Simulation summary

crystal, case, functional, shortest Zr_ads–Sb_surf bond distance [angstrom], maximum change in Zr–Cl bond length upon adsorption [angstrom]
ZrCl4/GaSb(110) adsorption system with a bare substrate, "not dissociated, surface concentration 0.63E14 cm-2", r2SCAN+rVV10, 3.20, 0.090